Calculated properties

According to DFT (PBEsol), ZrPbSi2O8 in Imm2 (pressure: 5 GPa) has a direction-averaged hole mass mh (harmonic mean) of 1.647 m₀.
According to DFT (PBE), InGaAl2Se6 in R3 (remark: doubtful: the gap is so narrow that the bands may be inverted) has a direction-averaged hole mass mh (harmonic mean) of 0.491 m₀.